the gas-phase dissociative electron attachment e⁻ + MoOCl(NEt2) → MoOCl⁻ + NEt2 / B2GP-PLYP-D3(BJ)//ωB97X-D3(BJ) (remark: not checked against measurements; a ground state's spin is unsure) / Eth (thermochemical, 0 K): 2.08 eV
zinc blende carborundum, Au incorporated on the Si sublattice (Au_Si) / DD-RSH-CAM (remark: spin-orbit coupling matters here, and is left out; less sure for a partly filled d or f shell; a charge may not be stable) / transition level ε(2+/+) measured from the VBM: 0.22 eV / transition level ε(2+/+) measured down from the CBM: 2.22 eV / transition level ε(−/2−) measured from the VBM: 2.36 eV / transition level ε(−/2−) measured down from the CBM: 0.09 eV
polar orthorhombic (Pca21) HfO2 with Y on 12.5% of the cation sites, Ce on 6.25% of the cation sites and compensating vacancies on 3.12% of the O sites, stress-free, one quasi-random Hf26Y4Ce2O62 cell / r2SCAN+rVV10 (remark: the polar phase is strongly distorted) / average low-frequency dielectric constant at constant strain: 25.6 / εa at fixed strain (static, long axis): 20.9 / static relative permittivity εr along the b axis at constant strain: 26.2 / static k value along the polar c axis at fixed strain: 29.6
monolayer MoS2 on a polar monolayer of CuInP2S6, 2×2 on 1×1 cells, the polar layer strained to fit, the polar layer's dipole towards MoS2, which lies on its side with the Cu / r2SCAN+rVV10 (remark: not checked against measurements) / interlayer binding energy: 17.15 meV/Å² / interlayer separation measured between the facing planes of atoms: 3.290 Å / electrostatic potential offset of the upper vacuum from the lower vacuum: 0.453 V / interlayer electron transfer (polar layer → MoS₂): 2.15 ×10¹² cm⁻²
Al–Sc co-doped polar o-phase Hf₀.₅Zr₀.₅O₂ (Pca2_1) with Al on 3.12% and Sc on 3.12% of cation sites, compensated by vacancies on 1.56% of O sites, 0 GPa, Hf₁₅Zr₁₅AlScO₆₃ quasirandom supercell, single configuration / r2SCAN (remark: not checked against measurements) / tr(ε∞)/3: 4.78
dried amorphous SiO2, with strained, exposed Si and 1.4 free OH per nm², C atom (in C9H17N2Zr; bonded to H, 2 C and Zr; one of 5 alike) of reacted ZrCp(NMe2)3 (split into C9H17N2Zr (on O) and C2H6N (on Si)), coverage 0.69 per nm² / r2SCAN ΔSCF on r2SCAN+rVV10 geometries (remark: its lab check passed, but had no case like this; one small patch, and a learned potential made the glass; the surface is metastable, as it has a lower form; other products may be lower) / C 1s BE (vs. E_vac of the adsorbate-free surface, one-point calibration to experiment): 289.85 eV
WZ AlN(0001) between (0001)-oriented ruthenium plates with no voltage across them, 6 cation planes thick, hcp Ru strained to fit the film, abrupt single-domain model / LDA on r2SCAN+rVV10 geometries (remark: the same calculation in r2SCAN+rVV10 missed its lab check; the film is so thin that its interfaces distort its middle; sensitive to the k-mesh; includes any change in the interface's bonding) / change in electron Schottky barrier height on polarization reversal (P away from minus toward the electrode): -0.17 eV
dissociation of BH₂N(C(CH₃)(NCH₃))(CH₃)* into Me-amd* and BH₂* on Ru(0001), Me-amd: N,N'-dimethylacetamidinate / rev-vdW-DF2 (remark: not checked against measurements) / ΔEr (each adsorbed species calculated separately): 0.61 eV
amorphous InGaZnO_x (In/Ga/Zn molar ratio 2/1/2), O atom (bonded to 3 In at 2.09 to 2.24 Å), no defects, quench #3 / LAK on r2SCAN geometries (remark: such values missed their lab check; a learned potential made the glass; the sign means little, as η is near 1) / ¹⁷O quadrupole coupling C_Q (eQV_zz/h): -3.74 MHz
gas-phase reaction Ru(CO)4(PF3) → Ru(CO)4 + PF3 / ωB97M-V//PBE0-D3(BJ) (remark: this method missed its lab check) / DH_298 (bond dissociation enthalpy): 143.7 kJ mol⁻¹ / ΔGr at 298 K and 1 bar: 94 kJ mol⁻¹ / ΔGr at 500 K and 1 bar: 58 kJ mol⁻¹ / ΔGr at 700 K and 1 bar: 23 kJ mol⁻¹
free-standing (01-12)-cut membrane of corundum-structured Al₂O₃ (R-3c) comprising 8 cationic layers, hkl in the 4.8 × 4.8 × 13.0 Å cell setting, 2 HF/24 Å² adsorbed on each face / r2SCAN+rVV10 (remark: the same calculation in HSE06 missed its lab check; sensitive to the arrangement of H; the k-mesh can miss a band edge) / mean bulk-based ionization potential (IP) of the top and bottom surfaces: 9.85 eV
(110)-oriented MgF₂ surface, reaction Mg* + 2 F* + Hacac(g) → Mg vacancy + MgF(acac)(g) + HF(g) at a top Mg atom (originally bonded to 5 F), 1.58 nm² slab cell / rev-vdW-DF2//r2SCAN+rVV10 (remark: r2SCAN+rVV10 missed its lab check on which materials etch) / overall reaction energy per removed atom: 4.67 eV
F in place of one Si atom 2.7 Å below the Si-terminated hexagonal MoSi2(10-11) surface, F relaxes off the site / rev-vdW-DF2 / height h of F above the top atoms of the bare surface: -1.71 Å / off-centre displacement of the fluorine atom: 1.36 Å / d_min(F–Si): 1.86 Å / d_min(F–Mo): 2.27 Å / partial charge on F from Bader analysis: -0.89 e / max. host atom displacement: 0.62 Å
zinc blende gallium monophosphide (F-43m, No. 216), In incorporated on the Ga sublattice (In_Ga) / HSE06 / shortest In–P bond length, q = 0: 2.47 Å / In off-site displacement, q = 0: 0.02 Å
one Li atom on substrate-free monolayer 1H-TaS₂ with one vacant Ta site / r2SCAN+rVV10 on rev-vdW-DF2 geometries (remark: not checked against measurements; noisy, as this method makes the sheet falsely magnetic) / penetration barrier through the sheet from the most stable site: 0.57 eV
Ba-alloyed SrTiO₃ perovskite with 1 Ba on the Sr sublattice per 4 formula units, fully relaxed / HSE06 on r2SCAN+rVV10 geometries (remark: not checked against measurements; a lower form of the perovskite cell exists) / ΔE vs. 0.75 SrTiO₃ (perovskite) + 0.25 BaTiO₃ (perovskite): 21.5 meV per formula unit
conversion of Al(N(CH₃)₂)2* and TiI₄* to Al(N(CH₃)₂)2I* and TiI₃* on aluminum-terminated γ-TiAl(110) / RPBE//rev-vdW-DF2 (remark: may include the slab's own magnetism; an adsorbed state has a lower form, perhaps behind a barrier; the program warned about an electronic state; close to its periodic image, so may depend on the cell's size; a lower minimum lies just before the saddle; the top lies below the separated reactants or products) / activation barrier from reactants adsorbed at infinite separation: -0.51 eV
F dopant at the O site of amorphous In-Ga-O with cation ratio In:Ga = 2:1, O position with first-shell Ga at 1.87, 1.92 Å and In at 2.24 Å in the undefected host, EF at the CB minimum, (1/2)F₂ and (1/2)O₂ as energy references / HSE06 (relaxed in HSE06) (remark: a learned potential made the glass; not checked against measurements; one site in one model; may include the glass's own relaxation; includes a lasting rearrangement of the glass) / E^f (q = -1): 0.02 eV
ZnO (P63mc) with Zr on 1.39% of the Zn sites (5.9×10²⁰ cm⁻³), periodic array of neutral dopants, at the undoped r2SCAN lattice, no spin-orbit coupling / LAK on r2SCAN geometries (remark: not checked against measurements) / dopant-induced VB edge shift (host-core reference): -0.009 eV / spectral weight retained by the valence band edge: 92 % / Zr character at the top of the valence band: 0.0 % / EC(doped) − EC(undoped) with the host cores aligned: -0.015 eV / spectral weight retained by the conduction band edge: 98 % / proportion of the CBM wavefunction residing on Zr: 0.6 %
thermal ALD of Al3Sc on Al/Sc-terminated Al3Sc(111) from ScCp3, then AlH(CH3)2, doses: 10 Pa for 2 s then 100 Pa for 10 s, with 5 s purges / a mean-field microkinetic model on rev-vdW-DF2 (worse than guessing on published processes) (remark: this model missed its lab check; the precursor already loosens a ligand as it lands; the model has no sink for the precursor's carbon, so any that stays limits growth; the cycles deposit an excess of the co-reactant's metal, with solid C favoured; the co-reactant alone keeps depositing its own metal) / net growth per cycle of aluminum at a deposition temperature of 200 °C: 670 atoms/nm² / net growth per cycle of scandium at a deposition temperature of 200 °C: 0.00 atoms/nm² / net growth per cycle of aluminum at a deposition temperature of 300 °C: 81000 atoms/nm² / net growth per cycle of scandium at a deposition temperature of 300 °C: 0.00 atoms/nm² / net growth per cycle of aluminum at a deposition temperature of 400 °C: 600000 atoms/nm² / net growth per cycle of scandium at a deposition temperature of 400 °C: 0.00 atoms/nm²
surface reaction RhCl₃(ads) + AlI₂(ads) → AlClI₂(ads) + RhCl₂(ads) on Al/Rh-terminated RhAl(110) / harmonic transition-state theory on rev-vdW-DF2 (remark: this method missed its lab check on barriers; a pose with a barely broken bond is lower; close to its periodic image, so may depend on the cell's size) / base-10 logarithm of the per-site forward rate constant in s⁻¹ at 200 °C and unit coverages: 9.1 / base-10 logarithm of the per-site forward rate constant in s⁻¹ at 300 °C and unit coverages: 9.7 / base-10 logarithm of the per-site forward rate constant in s⁻¹ at 400 °C and unit coverages: 10.1 / base-10 logarithm of the per-site reverse rate constant in s⁻¹ at 300 °C and unit coverages: 1.4
clean amorphous InGaZnO₄ surface, C atom (bonded to O and Mo; one of 6 alike) of intact adsorbed Mo(CO)6, θ = 0.86 nm⁻² / r2SCAN on r2SCAN+rVV10 geometries (remark: one small patch, and a learned potential made the glass) / ground-state Bader charge of C: 0.91 e / Bader atomic charge q(C) in the core-hole final state, hole charge counted: 0.40 e / extra electrons in the adsorbate's Bader volumes with the core hole relative to the ground state (overestimate of charge transfer): 0.10 / spread of the C 1s initial-state shifts across like atoms (highest minus lowest): 0.42 eV
bare W(110) surface, reaction Ti(NMe2)4 → Ti(NMe2)3* + NMe2* (dissociative adsorption), in-plane supercell area 1.13 nm² / transition-state theory on RPBE//r2SCAN+rVV10 (remark: r2SCAN+rVV10 missed its lab check on barriers) / log10[k(100 °C)/s⁻¹], starting from the adsorbed state: 6.1 / log10[k(200 °C)/s⁻¹], starting from the adsorbed state: 7.6
reaction Ta((CH3)3CN)(CH3NCH2)(N(CH3)2)2* → Ta((CH3)3CN)(N(CH3)2)2* + CH3NCH2* on Al-terminated Al3Ta(110) / harmonic transition-state theory on RPBE//rev-vdW-DF2 (remark: the saddle has no imaginary mode on a rigid slab) / decadic logarithm of the forward rate coefficient in s⁻¹ at 200 °C: 4.8 / decadic logarithm of the forward rate coefficient in s⁻¹ at 300 °C: 6.5 / decadic logarithm of the forward rate coefficient in s⁻¹ at 400 °C: 7.6 / base-10 logarithm of the per-site reverse rate constant in s⁻¹ at 300 °C and unit coverages: 4.1